compound; symmetry; theory; result
AlCuIrMg3Y3; P-6, #174; PBEsol + spin-orbit coupling; "temperature coefficient of resistance (TCR) at 300 K 0.35 % per K; 77 K resistivity 12 μΩ·cm; 300 K resistivity of a 8 nm line along the most conductive of the three axes 48 μΩ·cm; 300 K current-weighted mean free path of conduction electrons 3.9 nm; τ_Drude (300 K) 7.8 fs; κ_e (Wiedemann–Franz, 300 K) 11 W/m-K"
Al3PtCa3Ge2; P-62m, #189; PBEsol + spin-orbit coupling; "temperature coefficient of resistance (TCR) at 300 K 0.38 % per K; 77 K resistivity 3.7 μΩ·cm; 300 K resistivity of a 8 nm line along the most conductive of the three axes 54 μΩ·cm; 300 K current-weighted mean free path of conduction electrons 10 nm; τ_Drude (300 K) 16 fs; κ_e (Wiedemann–Franz, 300 K) 24 W/m-K"
MgZn2-type Mg2Ba; -; DFT (r2SCAN); "temperature coefficient of resistance (TCR) at 300 K 0.35 % per K; 77 K resistivity 11 μΩ·cm; 300 K current-weighted mean free path of conduction electrons 4.7 nm; τ_Drude (300 K) 9.6 fs; κ_e (Wiedemann–Franz, 300 K) 13 W/m-K; ω_p 3.0 eV"
TmRuGa3; Pm-3m; DFT (r2SCAN); "temperature coefficient of resistance (TCR) at 300 K 0.35 % per K; 77 K resistivity 5.7 μΩ·cm; 300 K resistivity of a 8 nm line along the most conductive of the three axes 62 μΩ·cm; 300 K current-weighted mean free path of conduction electrons 7.0 nm; τ_Drude (300 K) 11 fs; κ_e (Wiedemann–Franz, 300 K) 23 W/m-K"
Ti4C3O; Cmmm, #65; DFT (r2SCAN); "temperature coefficient of resistance (TCR) at 300 K 0.50 % per K; 77 K resistivity 0.75 μΩ·cm; 300 K resistivity of a 8 nm line along the most conductive of the three axes 22 μΩ·cm; 300 K current-weighted mean free path of conduction electrons 7.9 nm; τ_Drude (300 K) 13 fs; κ_e (Wiedemann–Franz, 300 K) 45 W/m-K"
anti-CdI2-type Ti2O; -; DFT (r2SCAN); "temperature coefficient of resistance (TCR) at 300 K 0.44 % per K; 77 K resistivity 1.1 μΩ·cm; 300 K resistivity of a 8 nm line along the most conductive of the three axes 23 μΩ·cm; 300 K current-weighted mean free path of conduction electrons 8.4 nm; τ_Drude (300 K) 17 fs; κ_e (Wiedemann–Franz, 300 K) 38 W/m-K"
V7Ge; Pm-3; DFT (r2SCAN); "temperature coefficient of resistance (TCR) at 300 K 0.39 % per K; 77 K resistivity 9.3 μΩ·cm; 300 K resistivity of a 8 nm line along the most conductive of the three axes 110 μΩ·cm; 300 K current-weighted mean free path of conduction electrons 1.7 nm; τ_Drude (300 K) 6.8 fs; κ_e (Wiedemann–Franz, 300 K) 8.0 W/m-K"
GaIrTa; P-62m, #189; DFT (r2SCAN); "temperature coefficient of resistance (TCR) at 300 K 0.35 % per K; 77 K resistivity 11 μΩ·cm; 300 K resistivity of a 8 nm line along the most conductive of the three axes 47 μΩ·cm; 300 K current-weighted mean free path of conduction electrons 4.3 nm; τ_Drude (300 K) 7.2 fs; κ_e (Wiedemann–Franz, 300 K) 11 W/m-K"
Sn6YSr; P4/mmm, #123; PBEsol + spin-orbit coupling; "temperature coefficient of resistance (TCR) at 300 K 0.34 % per K; 77 K resistivity 5.6 μΩ·cm; 300 K resistivity of a 8 nm line along the most conductive of the three axes 41 μΩ·cm; 300 K current-weighted mean free path of conduction electrons 5.4 nm; τ_Drude (300 K) 5.6 fs; κ_e (Wiedemann–Franz, 300 K) 29 W/m-K"
ZnIrNiTi; I-4m2, #119; DFT (r2SCAN); "temperature coefficient of resistance (TCR) at 300 K 0.37 % per K; 77 K resistivity 1.9 μΩ·cm; 300 K resistivity of a 8 nm line along the most conductive of the three axes 6.1 μΩ·cm; 300 K current-weighted mean free path of conduction electrons 10 nm; τ_Drude (300 K) 19 fs; κ_e (Wiedemann–Franz, 300 K) 60 W/m-K"
In3IrRhZr3; P-6, #174; DFT (r2SCAN); "temperature coefficient of resistance (TCR) at 300 K 0.35 % per K; 77 K resistivity 5.1 μΩ·cm; 300 K resistivity of a 8 nm line along the most conductive of the three axes 21 μΩ·cm; 300 K current-weighted mean free path of conduction electrons 8.2 nm; τ_Drude (300 K) 14 fs; κ_e (Wiedemann–Franz, 300 K) 25 W/m-K"
cubic Laves phase Rh2Ca; -; DFT (r2SCAN); "temperature coefficient of resistance (TCR) at 300 K 0.35 % per K; 77 K resistivity 15 μΩ·cm; 300 K resistivity of a 8 nm line along the most conductive of the three axes 91 μΩ·cm; 300 K current-weighted mean free path of conduction electrons 2.1 nm; τ_Drude (300 K) 2.8 fs; κ_e (Wiedemann–Franz, 300 K) 9.8 W/m-K"